DFT results

When an isolated V adatom on Ag(111) is calculated with r2SCAN+rVV10, the distance to the nearest Ag atom (at its lowest site) is 2.71 Å, the height above the clean surface's outermost atom (at its lowest site) is 2.07 Å, the Bader charge (at its lowest site) is 0.65 e, the magnitude of its Hirshfeld spin moment (at its lowest site) is 3.59 μB and the energy in the hcp hollow less that in the fcc hollow is 0.008 eV.